PET-OMat-S (machine-learned potential) gives vanadium incorporated on the Nb sublattice in FeNbGe2 [P4/nmm] (1 out of 8) a substitution energy of 0.6 eV. PBEsol gives a neutral Li interstitial defect in RbAsO2 (rubidium metaarsenite) [Pbcm] (32-atom simulation cell, with respect to the elemental phases) an E_form of 0.9 eV.